crystal  symmetry  system  method  remark  result
ZnB2CSi  Pmn21  -  PET-MAD-S 1.6 (machine-learned potential)  doubtful: it relaxed to a cell whose proportions differ from the given one's by over 8%  formation energy 0.36 eV atom⁻¹
NiSi2P3  -  (010) thin film, ~11 Å thick, indexed on the ordered crystal's axes, outermost P replaced by As  rev-vdW-DF2  -  work function 5.23 eV
TiTaRu2  P4/mmm  -  RPBE  -  calculated Eg 0.00 eV
BaK2Si4  Ima2  neutral K vacancy defect (Vac_K) (10-fold site), supercell size: 28 atoms, reference: pure elements  PET-OMat-S (machine-learned potential)  -  ΔEf 0.54 eV